formula, space group, theory, result
Rh₃Pt₄, Immm, r2SCAN, second-order elastic constant C11 408 GPa; second-order elastic constant C12 182 GPa; second-order elastic constant C13 156 GPa; second-order elastic constant C22 287 GPa; second-order elastic constant C23 180 GPa; second-order elastic constant C33 395 GPa
LuPS₄, P2₁/c, r2SCAN+rVV10, second-order elastic constant C46 -7.4 GPa